DFT results

Task: estimate the r2SCAN + Landauer transport result for C at the Σ19 (116)[1-10] symmetric tilt grain boundary in bcc Mo (interstitial, 3.27 solute atoms per nm²) (remark: this method missed its lab check on pure metals' clean boundaries; may not be converged).
Answer: excess specific resistance relative to the clean boundary 0.039 fΩ m², areal resistance 0.890 fΩ m², average electron reflection coefficient 52.5 % and Landauer conductance per unit area 0.5893 ×10¹⁵ S/m²

Q: What does r2SCAN + Landauer transport give for Al at the Σ3 (112) symmetric tilt boundary with a [1-10] tilt axis in fcc copper (substitutional solute on the Cu site, 1.6 atoms nm⁻²) (remark: this method missed its lab check on pure metals' clean boundaries; may not be converged)?
A: The excess specific resistance relative to the clean boundary is 0.029 fΩ m², the areal resistance is 0.134 fΩ m², the average electron reflection coefficient is 13.1 % and the Landauer conductance per unit area is 0.9792 ×10¹⁵ S/m².

Task: estimate the PBEsol + Landauer transport result for the 70° asymmetric grain boundary (10 -6 -4 1)/(8 -6 -2 -9) containing F solute atoms in close-packed hexagonal Ru (lowest arrangement found, 3.97 solute atoms per nm²) (remark: the same calculation in r2SCAN missed its lab check on pure metals' clean boundaries; the solute changed the boundary's structure; a lower structure may exist).
Answer: excess specific resistance relative to the clean boundary 0.154 fΩ m², areal resistance 0.916 fΩ m², average reflection probability R for electrons incident from the (10 -6 -4 1) grain 56.4 %, average reflection probability R for electrons incident from the (8 -6 -2 -9) grain 61.6 % and Landauer conductance per unit area 0.6439 ×10¹⁵ S/m²

Q: What does PBEsol + Landauer transport give for O at the Σ3 (112) symmetric tilt boundary with a [1-10] tilt axis in fcc rhodium (interstitial, 2.83 solute atoms/nm²) (remark: the same calculation in r2SCAN missed its lab check on pure metals' clean boundaries; the solute changed the boundary's structure; the functionals differ widely on the added resistance; may not be converged)?
A: The excess specific resistance relative to the clean boundary is 0.012 fΩ m², the areal resistance is 0.397 fΩ m², the average electron reflection coefficient is 47.7 % and the Landauer conductance per unit area is 1.202 ×10¹⁵ S/m².

Task: estimate the PBEsol + Landauer transport result for Ag substituting for Al at the Σ3 (112)[1-10] symmetric tilt grain boundary in CsCl-type NiAl (areal solute density 4.98 atoms/nm²) (remark: the same calculation in r2SCAN missed its lab check on pure metals' clean boundaries; the solute changed the boundary's structure; may not be converged).
Answer: excess specific resistance relative to the clean boundary 0.1 fΩ m², areal resistance 0.381 fΩ m², average electron reflection coefficient 28.6 % and Landauer conductance per unit area 0.7500 ×10¹⁵ S/m²

Task: estimate the PBEsol + Landauer transport result for Co-doped Σ5 (210)[001] symmetric tilt grain boundary in fcc Ir (substitutional solute on the Ir site, 3.03 atoms nm⁻²) (remark: the same calculation in r2SCAN missed its lab check on pure metals' clean boundaries; what a magnetic solute adds depends strongly on the functional; may not be converged).
Answer: excess specific resistance relative to the clean boundary 0.103 fΩ m², areal resistance 0.551 fΩ m², average electron reflection coefficient 53.2 % and Landauer conductance per unit area 0.9659 ×10¹⁵ S/m²

Task: estimate the r2SCAN + Landauer transport result for S substituting for Ru at the Σ3 (112)[1-10] symmetric tilt grain boundary in CsCl-type RuAl (2.29 solute atoms per nm²) (remark: this method missed its lab check on pure metals' clean boundaries; may not be converged).
Answer: excess specific resistance relative to the clean boundary 0.589 fΩ m², areal resistance 1.24 fΩ m², average electron reflection coefficient 63.0 % and Landauer conductance per unit area 0.5061 ×10¹⁵ S/m²